First-principles data

Formula & System & Method & Remark & Result \\
\hline
amorphous-phase SiO$_2$, θ(F) = 4.1 nm⁻² & etch step (*O)3SiF + Cl(g) → (*O)2SiClF + *O• (Cl• breaking the Si-O back bond, from the Si side), at a site where one Si atom starts bonded to F at 1.56, O at 1.61, O at 1.62, O at 1.63 Å, 1.45 nm² cell & transition-state theory on HSE06-D3(BJ)//r2SCAN+rVV10 with a CCSD(T) cluster correction & this method missed its lab check on barriers; one patch of a glass that a learned potential made; one site of one small amorphous model; semilocal DFT tends to lower or remove radicals' barriers; the surface is metastable, as it has a lower form & log10 of the rate constant of crossing the barrier in s⁻¹ (from the adsorbed state, 25 °C) -14.4; log10 of the rate constant of crossing the barrier in s⁻¹ (from the adsorbed state, 250 °C) -3.0 \\
Ge(111) with one F on each top Ge atom & etch step (*Ge)3GeF + H2O(g) + H2O(g) → (*Ge)3Ge(OH) + HF(g) + H2O(g) (H2O replacing F, with a second H2O as the proton's relay), 1.25 nm² cell & transition-state theory on r2SCAN+rVV10 & this method missed its lab check on barriers; the products lie above the transition state & log10 of the rate constant of crossing the barrier in s⁻¹ (from the adsorbed state, 25 °C) 10.0; log10 of the rate constant of crossing the barrier in s⁻¹ (from the adsorbed state, 250 °C) 11.2; log10 of the rate constant of crossing the barrier in s⁻¹ (from the adsorbed state, 600 °C) 11.8 \\
β-Si$_3$N$_4$(0001) (NH$_2$: 6.0 nm⁻², NH: 6.0 nm⁻²) & etch step (*N)2(*NH)Si(SH) + HF(g) + H2O(g) → (*N)2(*NH)SiF + H2O(g) + H2S(g) (HF replacing SH, with H2O as the proton's relay), 1.50 nm² cell & transition-state theory on HSE06-D3(BJ)//r2SCAN+rVV10 & r2SCAN+rVV10 missed its lab check on barriers; a barrierless path may exist; a higher saddle may lie on the way & log10 of the rate constant of crossing the barrier in s⁻¹ (from the adsorbed state, 25 °C) -22.6; log10 of the rate constant of crossing the barrier in s⁻¹ (from the adsorbed state, 250 °C) -7.2; log10 of the rate constant of crossing the barrier in s⁻¹ (from the adsorbed state, 600 °C) 1.0 \\